DFT results

* La3MgAl8 (R3m, #160): r²SCAN Im ε_inter at ħω = 0.5 eV 127, Im ε_inter at ħω = 0.75 eV 72, Im ε_inter at ħω = 1 eV 55, Im ε_inter at ħω = 1.25 eV 38, Im ε_inter at ħω = 1.5 eV 38, Im ε_inter at ħω = 2 eV 31